DFT results

In7GaAsSb7 (space group R3m) (+1.2% uniaxial strain along [0001]) was studied in PET-OMat-S (machine-learned potential), where its volume equals 35 Å³ per atom.
Within GGA-PBEsol, ordered Sn0.5Ge0.5S (space group P4/mmm, No. 123) is found to have a shear modulus (Hill average) of 38.80 GPa, a Young's modulus (Hill average) of 97.13 GPa, an elastic constant C11 of 112.8 GPa, an elastic constant C12 of 67.47 GPa, an elastic constant C13 of 13.83 GPa and an elastic constant C33 of 170.8 GPa.